DFT results

According to HSE06, monoclinic Hg1 Pb2 S5 Sn2 in Cm, #8 (+0.5% biaxial strain in the (001) plane) has a computed direct band gap of 1.056 eV, a ΔE vs. the undeformed cell of 0.189 meV per atom and an average in-plane normal stress (+ tensile, − compressive) of 0.282 GPa.
According to B3LYP, Mg2BeCd3Se6 in P3m1 has a computed E_gap of 2.33 eV.
According to PBEsol, trigonal Cs2 I6 Mo1 in P-3m1, #164 (on the lattice of Cs2UI6) has a total magnetic moment per atom of 0.22 μ_B/atom.
According to HSE06+D3, As2Se3 in C2/m (+2% uniaxial strain along [010]) has a computed direct band gap of 1.056 eV, a ΔE vs. the undeformed cell of 2.840 meV per atom and an axial stress under uniaxial loading (tensile positive) of 1.854 GPa. When unstrained As2Se3 (phase not stated) is measured, the smallest direct gap is 2.0 eV (single crystal, 300 K, optical absorption).
According to r2SCAN, orthorhombic P4 Sc5 Se1 in Immm, #71 has a density of states within about 0.2 eV of the Fermi energy of 0.181 states/eV per atom.
At the PBEsol level, monoclinic Br2 H4 O2 Pb1 in C2/m, #12 shows a harmonic average of the effective mass of holes over crystal directions of 1.355 mₑ.
According to MACE-MPA-0+D3(BJ) (machine-learned potential), monoclinic Bi1 Ca2 O6 Ta1 in C2/m, #12 has a G_VRH of 50.92 GPa, an E_VRH of 136.1 GPa, a polycrystalline Poisson's ratio ν (Hill average) of 0.337, a longitudinal acoustic velocity (polycrystalline average) of 5.564 km s⁻¹, a polycrystalline transverse sound velocity of 2.762 km s⁻¹ and a θD from elastic constants of 382.2 K.
According to PBEsol+SOC, tetragonal ordered Mg0.5Cd0.5Co in P4/mmm, #123 (remark: not the ground state) has a total magnetic moment per atom of 0.59 μ_B/atom.
At the LDA level, C6H3F3 in C2/c (at 1.5 GPa) shows a computed E_gap of 4.31 eV.
At the r2SCAN+rVV10 level, orthorhombic Ni1 Si2 Ta1 in Cmcm, #63 shows a ΔHf of -0.32 eV/atom.
At the r2SCAN level, rhombohedral B2 In1 O6 Sr1 in R-3, #148 shows a volume of 12.5 Å³/atom.
At the PBEsol level, tetragonal Cr1 Pd1 Pt1 Rh1 in P4mm, #99 (+1.5% biaxial strain in the (100) plane) shows a density of states within about 0.4 eV of the Fermi energy of 1.013 states/eV per atom, a largest atomic spin magnetic moment of 1.665 Bohr magnetons, a ΔE vs. the undeformed cell of 9.469 meV per atom and an average in-plane normal stress (+ tensile, − compressive) of 6.977 GPa.
According to PBEsol, rhombohedral Bi1 Cs1 In1 K1 in R3m, #160 (at 2 GPa) has a volume of 37.5 Å³/atom.
At the vdW-DF level, monoclinic Ge1 S2 Se2 Sn1 in Cm, #8 (remark: doubtful) shows a harmonic average of the effective mass of holes over crystal directions of 0.580 mₑ.
According to SevenNet-0 (machine-learned potential), InScN2 in P-3m1 (P-3m1 order with 50% unlike pairs) has a volume of 14.3 Å³/atom.
At the B3LYP level, triclinic Al6 As2 P1 Sb3 in P1, #1 (on the lattice of Ga6PAs2Sb3) shows a computed E_gap of 1.87 eV.
At the PBEsol level, tetragonal Cl8 Sr1 Y2 in P4/mmm, #123 shows a ΔHf of -2.32 eV/atom.
According to TASK, orthorhombic Sn2 U1 in Cmmm, #65 has a total magnetic moment per atom of 0.98 μ_B/atom.
At the sX-LDA level, hexagonal Ba1 In1 P1 in P63/mmc, #194 shows a computed E_gap of 0.00 eV.
At the HSE06 level, tetragonal Ba1 Pt3 Si1 in P4/nmm, #129 shows a density of states within about 0.2 eV of the Fermi energy of 0.176 states/eV per atom.
At the HISS level, monoclinic Ni1 Pt1 Te10 in C2/m, #12 (+1% biaxial strain in the (001) plane) shows a density of states within about 0.4 eV of the Fermi energy of 0.282 states/eV per atom.
According to MACE-MPA-0 (machine-learned potential), hcp copper in P63/mmc, #194 has a C44 of 38.57 GPa, a polycrystalline Poisson's ratio ν (Hill average) of 0.341, a longitudinal acoustic velocity (polycrystalline average) of 4.680 km s⁻¹, a polycrystalline transverse sound velocity of 2.296 km s⁻¹ and a θD from elastic constants of 335.0 K. In the lab, Cu (Fm-3m) shows a Poisson's ratio of 0.36 (commercially pure), a longitudinal speed of sound of 5.01 km/s (approximate) and a transverse speed of sound of 2.25 km/s (torsion wave in bar). In the lab, Cu (fcc, Fm-3m) shows a Debye temperature of 315 K (mean value).
According to PBEsol, orthorhombic Co1 Hf1 Mn1 Pt1 in Pmmm, #47 (+1% biaxial strain in the (001) plane) has a distance from Mn to its farthest first-shell neighbor of 2.796 angstrom and a strain component in the direction normal to (001) of -1.109 %.
According to PBEsol+DMFT, Hf3FeCo2 in P-3m1 (+2.25% shear strain between [11-20] and [1-100]) has a highest long-lived on-site d-electron moment in the paramagnetic (PM) phase of 0.512 Bohr magnetons, a largest unscreened (instantaneous) d-shell local moment of 1.684 Bohr magnetons and a quasiparticle mass enhancement of 1.698.
According to PET-OMat-S (machine-learned potential), Pd5Hg in C2/m has a G_VRH of 37.52 GPa, an E_VRH of 103.7 GPa, a polycrystalline Poisson's ratio ν (Hill average) of 0.382, a longitudinal acoustic velocity (polycrystalline average) of 3.958 km s⁻¹, a polycrystalline transverse sound velocity of 1.731 km s⁻¹ and a θD from elastic constants of 230.0 K.
According to WC, cubic tantalum dioxide in Fm-3m, #225 (remark: doubtful: it includes the strain energy of another functional's geometry) has an E − E_rutile of 244.1 meV per atom.
According to MACE-MPA-0 (machine-learned potential), trigonal Ag1 B1 Ti1 in P-3m1, #164 has a bulk modulus K of 122 GPa.
At the PBEsol+D3 level, monoclinic C2H9N4O4P in Cc, #9 (remark: doubtful) shows an average electron effective mass of 3.14 mₑ.
According to PBEsol, rhombohedral Co7 Pt2 Y3 in R-3m, #166 has a total magnetic moment per atom of 0.69 μ_B/atom.
According to HSE06, monoclinic Al5 Ni1 Ru4 in C2/m, #12 (+1.5% uniaxial strain along [010]) has a volume of 13.0 Å³/atom.
According to HSE06, orthorhombic ordered Ga0.625Al0.375P in Amm2, #38 (-2% uniaxial strain along [001]) has a volume of 20.2 Å³/atom.
According to HISS, rhombohedral Al1 B1 Zr2 in R-3m, #166 has a density of states within about 0.2 eV of the Fermi energy of 0.431 states/eV per atom and a ⟨vF⟩ of 5.062 10⁵ m/s.